Crystal & Symmetry & System & Method & Specific surface energy [J/m2] \\
\hline
B2 HfRu & Pm-3m & (110) surface, 11.3 Å film & PBEsol & 2.58 \\
orthorhombic ordered Al0.5Ga0.5P & Pmmn, No. 59 & (001) facet, 21.6-Å-thick slab & LDA & 0.77 \\